Computed values

crystal; case; theory; remark; interatomic distance between bonded O and Zn atoms [Å]; surface–adsorbate O–Ta bond length [Å]
clean amorphous InGaZnO4; "surface O atom (bonded to Zn, and to Ta of the adsorbate; 0.3 Å below the adsorbate-free surface's top heavy atom) beside reacted Ta(NMe2)5 (split into C8H24N4Ta (on Ga and O) and C2H6N (on Ga)), adsorbate coverage of 0.86 per nm²"; r2SCAN+rVV10; "one small patch, and a learned potential made the glass; other products may be lower"; 1.96; 1.89